Task: estimate the r²SCAN+rVV10 result for SrTe2 in I4/mcm.
Answer: enthalpy of formation -1.3 eV atom⁻¹